Computed values

Compound  System  Method  Remark  Log10 of the reaction probability per collision from the gas (300 °C, if the layer doesn't block it)
surface reaction Si2H6_ads → SiH3SiH2_ads + H_ads on Mo(110) with 3.6 × 10¹⁴ cm⁻² of preadsorbed Br  lateral cell area: 1.12 nm²  harmonic transition-state theory on rev-vdW-DF2  this method missed its lab check on clean surfaces' barriers; may be too fast, as any rise to the separated fragments isn't counted; a reactant or product has no intact minimum; further bonds break past the saddle  0.0